First-principles data

inward diffusion of S at the stepped Rh(211) surface (1.4 S atoms/nm², from its most stable site on the surface to that up to 2.15 Å deep) was studied in rev-vdW-DF2 + harmonic transition-state theory (remark: not checked against measurements; rough, as the saddle is mainly a motion of other atoms; the saddle leads to a state with a displaced host atom), where its log₁₀ rate constant (s⁻¹) at 200 °C equals -18.6, its log₁₀ rate constant (s⁻¹) at 300 °C equals -13.2 and its log₁₀ rate constant (s⁻¹) at 400 °C equals -9.4.